Computed values

At the LDA level, layered perovskite Sr2MoO4 (I4/mmm) shows a near-Fermi-level density of states (DOS, window half-width ≈ 0.2 eV) of 0.365 states/eV per atom.
At the PBEsol level, AgCo2AlTe4 (No. 121) (remark: not the ground state; doubtful) shows a formation enthalpy of 0.04 eV/atom.
At the r2SCAN level, Ir4HgAl3 (No. 123) shows a V/N of 14.5 Å^3/atom.
According to r2SCAN+rVV10, TiNiCuAl (No. 164) has a formation enthalpy of -0.44 eV/atom.
At the PBEsol level, MgBe2Zn2S5 (No. 160) (R3m-type order, 40% pairs of dissimilar atoms) shows an energy difference ΔE with respect to the R3m arrangement having 20% dissimilar-atom pairs of -2.638 meV/atom.
At the r2SCAN level, B7NP6 (I-4m2) (+1.5% biaxial strain in the (001) plane) shows a unit cell dimension a of 3.177 Å, a c lattice constant of 30.64 Å, a density ρ of 2.959 g/cm3, an avg. NN distance r_NN of 1.920 Å, a shortest center-to-vertex distance in the B coordination polyhedron of 1.803 Å and a maximum distance from B to its first-shell neighbors of 1.953 Å.
At the PET-OMat-S (machine-learned potential) level, MnNi12Ag3 (No. 123) shows an elastic constant C44 of 98.48 GPa, a ν_H of 0.315, a polycrystalline longitudinal sound velocity of 5.268 km/s, a polycrystalline transverse sound velocity of 2.740 km/s and a Θ_D (elastic) of 397.4 K.
At the r2SCAN level, Bi2SSe2 (No. 12) shows a hole effective mass m_h* harmonically averaged over directions of 0.452 mₑ.